- Na4SrCaV8O24 in P422: GGA-PBE (remark: doubtful: the cell isn't fully relaxed) ΔH_mix relative to Na₂SrV₄O₁₂ (P4/nbm) and Na₂CaV₄O₁₂ (P4/nbm) 0.678 meV/atom